According to r2SCAN, La2O12S3 (C2/c) has a frequency of the highest polar LO mode of 1309 cm-1. According to r2SCAN+U+rVV10 and HSE06, Cl3CrRb (C2/c) has a frequency of the highest polar LO mode of 341 cm-1. At the r2SCAN+U and HSE06 level, CrO4U (Pbcn) shows a frequency of the highest polar LO mode of 732 cm-1. According to r2SCAN, marcasite FeTe2 (Pnnm) has a frequency of the highest polar LO mode of 307 cm-1. According to r2SCAN, HfO4Sn (Cmmm) has a frequency of the highest polar LO mode of 740 cm-1. At the r2SCAN and r2SCAN+rVV10 level, Ga2Mg3Se6 (R3) shows a frequency of the highest polar LO mode of 356 cm-1. According to r2SCAN, Li4N3Ta (Ibca) has a frequency of the highest polar LO mode of 876 cm-1. According to r2SCAN, In2O6TiZn (R3) has a frequency of the highest polar LO mode of 713 cm-1. At the r2SCAN level, BaO2 (P21/c) shows a frequency of the highest polar LO mode of 886 cm-1. According to r2SCAN+U and HSE06, Ag2CuMnO4 (P2/m) has a frequency of the highest polar LO mode of 712 cm-1. According to r2SCAN+U+rVV10 and HSE06, Br2Fe2O5Sr3 (I4/mmm) has a frequency of the highest polar LO mode of 803 cm-1. At the r2SCAN+U and HSE06 level, 8H-BaMnO3 shows a frequency of the highest polar LO mode of 729 cm-1. At the r2SCAN level, GeKNaO3 (Pna21) shows a frequency of the highest polar LO mode of 868 cm-1. According to r2SCAN+U and HSE06, Co3B7O13Cl (R3c) has a frequency of the highest polar LO mode of 1413 cm-1. At the r2SCAN level, FeSbS (P21/c) shows a frequency of the highest polar LO mode of 444 cm-1. According to r2SCAN and r2SCAN+rVV10, Na3As-type Rb3Sb has a frequency of the highest polar LO mode of 109 cm-1. According to r2SCAN, CaLaNS (R3m) has a frequency of the highest polar LO mode of 469 cm-1. According to r2SCAN and r2SCAN+rVV10, Ba3SeF3 (R-3) has a frequency of the highest polar LO mode of 300 cm-1. According to r2SCAN, LuNbO4 (P2/c) has a frequency of the highest polar LO mode of 842 cm-1. According to r2SCAN, Ba3Sr4O7 (Immm) has a frequency of the highest polar LO mode of 451 cm-1. According to r2SCAN+U and HSE06, Mn4Nb2O9 (P-3c1) has a frequency of the highest polar LO mode of 752 cm-1. At the r2SCAN and r2SCAN+rVV10 level, Br3CaRb (Pnma) shows a frequency of the highest polar LO mode of 249 cm-1. At the r2SCAN and r2SCAN+rVV10 level, CaMgPSbSr (Cmc21) shows a frequency of the highest polar LO mode of 346 cm-1. At the r2SCAN level, CaO6PtSr3 (R-3c) shows a frequency of the highest polar LO mode of 612 cm-1. According to r2SCAN and HSE06, Gd3NOSe2 (C2/m) has a frequency of the highest polar LO mode of 649 cm-1. According to r2SCAN, BBaF2GaO3 (P63/m) has a frequency of the highest polar LO mode of 1370 cm-1. According to r2SCAN, O5Sc2Ti (Cmc21) has a frequency of the highest polar LO mode of 857 cm-1. At the r2SCAN level, O8Sn3Zn2 (P63mc) shows a frequency of the highest polar LO mode of 670 cm-1. At the r2SCAN and r2SCAN+rVV10 level, Ca4BiNTe (Cmcm) shows a frequency of the highest polar LO mode of 440 cm-1. At the r2SCAN and HSE06 level, Pd2HfF8 (C2/m) shows a frequency of the highest polar LO mode of 603 cm-1. At the r2SCAN level, Al2MgO6Te (C2/c) shows a frequency of the highest polar LO mode of 964 cm-1. According to r2SCAN, BaTiGe3O9 (P-6c2) has a frequency of the highest polar LO mode of 910 cm-1.